Task: estimate the r²SCAN+rVV10 result for a neutral silicon vacancy defect in SbSiSe3 (R-3) (silicon-rich environment).
Answer: formation energy 0.91 eV

Task: estimate the DFT-r2SCAN result for a neutral lanthanum vacancy defect in La2Mn2O3Se2 (I4/mmm) (lanthanum-rich environment).
Answer: formation energy 8.43 eV

Task: estimate the r²SCAN+rVV10 result for a neutral sodium vacancy defect in Na8SnSb4 (Fd-3m) (16c position, (x, y, z) = (0, 0, 0), sodium-rich environment).
Answer: formation energy 1.46 eV

Task: estimate the DFT-r2SCAN result for a neutral uranium vacancy defect in α-Na2UO4 (uranium-rich environment).
Answer: formation energy 17.30 eV

Q: What does DFT-r2SCAN give for a neutral oxygen vacancy defect in double perovskite Ba2MgUO6 (oxygen-rich environment)?
A: The formation energy is 4.69 eV.

Task: estimate the DFT-r2SCAN result for a neutral europium vacancy defect in EuMgSi (Pnma) (europium-rich environment).
Answer: formation energy 2.45 eV

Task: estimate the DFT-r2SCAN result for a neutral Pd vacancy in HoPd2Ge2 (I4/mmm) (Pd-rich).
Answer: formation energy 1.21 eV

Q: What does DFT-r2SCAN give for a neutral germanium vacancy defect in In2Ge2O7 (Fd-3m) (germanium-rich environment)?
A: The formation energy is 9.91 eV.

Q: What does r²SCAN+rVV10 give for a neutral copper vacancy defect in Cu2HgSnTe3S (Cm) (copper-rich environment)?
A: The formation energy is 0.37 eV.

Task: estimate the r²SCAN+rVV10 result for a neutral In vacancy in TlSe-type InGaTe2 (I4/mcm) (In-rich) (remark: Another defect let the crystal relax to a form that is 18 meV per atom lower, so the crystal is unstable at 0 K, and these numbers are for the undistorted form).
Answer: formation energy 0.25 eV

Q: What does DFT-r2SCAN give for a neutral zinc vacancy defect in AgZnPO4 (P21/c) (zinc-rich environment) (remark: ends as Ag on Zn's site beside a vacancy of Ag)?
A: The formation energy is 5.09 eV.

Q: What does r²SCAN+U give for a neutral Mn vacancy in 15R-BaMnO3 (R-3m) (site 6c at 0 0 0.36, Mn-rich)?
A: The formation energy is 8.52 eV.